First-principles data

formula, space group, case, method, enthalpy referenced to the octahedrally coordinated 1T polymorph [meV atom⁻¹]
titanium diselenide, #194, pressure: 2 GPa, LDA, 147.6